With r2SCAN, we obtain for tetragonal TiCoNiAl3 (I4/mmm) a magnetic moment per atom of 0.19 μB per atom.
With PBEsol, we obtain for orthorhombic Bi4O4TeSe (Cmmm) a bulk modulus B0 of 83 GPa.